Computed values

Formula & Space group & Theory & Result \\
\hline
luzonite-type In$_3$GaAs$_4$ & P$\bar{4}$3m & PBE+D3 & atomic volume 27.4 Å3/atom \\
Nb2Ge3C5 & R3m & LAK & near-Fermi-level density of states (DOS, window half-width ≈ 0.2 eV) 0.325 states/eV per atom \\